Calculated properties

| formula | symmetry | system | theory | remark | result |
|---|---|---|---|---|---|
| wurtzite GaN | P63mc | vacancy of N, charge +2, spin 1/2, about C3v symmetry, nucleus: Ga with 3 N at 1.89 to 1.90 Å, with the most spin, mean of 3 alike | PBEsol on HSE06 geometries | this charge is never the stable one; the isotropic part lacks core polarization | A_iso(⁶⁹Ga) 97.2 MHz; axial hyperfine coupling constant b of ⁶⁹Ga (with A∥ = a + 2b) 26.5 MHz |
| WF₆ adsorbate on dimerized Si₀.₅Ge₀.₅(100), 2×1 reconstruction, every dimer atom carrying exactly one Cl | - | molecular adsorbate, areal density 0.82 nm⁻² | rev-vdW-DF2//r2SCAN+rVV10 | not checked against measurements; one random arrangement of the alloy | binding energy to the surface (negative if bound) -0.17 eV |
| transfer of one hydrogen atom from adsorbed Mo(NH₃)I to the Mo/N-terminated β-Mo₂N(001) surface to leave adsorbed Mo(NH₂)I | - | - | optB88-vdW//rev-vdW-DF2 | the same calculation in rev-vdW-DF2 missed its lab check | intrinsic activation energy of the surface step, from the adsorbed reactant 0.75 eV |
| near-interface N dangling bond back-bonded to two Si and one Ga for Si₃N₄ on polar Al₀.₂₅Ga₀.₇₅N faces | - | 1.1 Å into the amorphous Si3N4 from interface 1, the metal face, (0001), of Al0.25Ga0.75N against Si3N4, total charge 0, reaction: N-H + H′2 → N-H′ + HH′ | DFT-r2SCAN | one path at one site in one model; an end point may not be fully relaxed; more than one step, with one saddle converged; not checked against measurements | transition-state energy relative to the isolated neutral passivated site and gas-phase H₂ 3.57 eV |
| OH- and H-passivated Si(100)-(2×1) with one of each on every dimer and the OH groups lined up on a single side of the row | - | reaction Mo(CO)6 → Mo(CO)5* + CO, 1.18 nm² surface unit cell, gas-phase pressure of 10 Pa | transition-state theory on optB88-vdW//r2SCAN+rVV10 | r2SCAN+rVV10 missed its lab check on sticking probabilities | Ea(from adsorbed state, 250 °C) in the Arrhenius rate law 1.27 eV; log10 of the forward rate constant from the adsorbed state (s⁻¹) at 250 °C 0.6; log10(k_−1/s⁻¹) for the reverse step at 250 °C 8.5; log10 of the reactive sticking coefficient at 250 °C -11.6 |
| ZnO bulk phase | P63mc | etch reaction ZnO(s) + 2 H(Me2amd)(g) → Zn(Me2amd)2(g) + H2O(g) (Me2amd = N,N'-dimethylacetamidinate) | rev-vdW-DF2//r2SCAN+rVV10 | only r2SCAN+rVV10 has a lab check's verdict | overall reaction energy per atom removed 1.14 eV |
| the aqueous equilibrium [ZnCl2(H2O)2] ⇌ [ZnCl2(OH)(H2O)]⁻ + H⁺ | - | - | ωB97M-V/SMD//B3LYP-D4 with 12 explicit outer waters plus a DLPNO-CCSD(T) correction found without them | the same calculation in ωB97M-V/SMD missed its lab check; the method's mean absolute error on like measurements is 1.9 log units | pKa (25 °C) 9.7 |
| parallel bilayer of CdBr2 on InSe midway between AbbA BcA and AbbA CaB stacking | - | stacking listed bottom to top, anions in uppercase, layers strained to a common in-plane lattice constant | DFT (LDA) | not checked against measurements | E_rel vs. AbbA BcA stacking 15.95 meV per unit cell; distance from the top atomic plane of the lower layer to the bottom atomic plane of the upper layer 3.128 angstrom; Δφ (electrostatic potential in vacuum, above minus below) 76.4 mV |